KMn₂P₂ (space group I4/mmm, no. 139) by r2SCAN meta-GGA -> ΔH_f -0.68 eV per atom
La₂YCl₉ (space group P6₃, no. 173) by HSE06 hybrid DFT -> theoretical E_g 6.22 eV
LiHgBr₃ (space group Pnma, no. 62) by r2SCAN+rVV10 -> mean atomic volume 28.6 A^3/atom
Cu3ScSe3 (space group R-3) by HSE06 hybrid DFT -> theoretical direct band gap 1.84 eV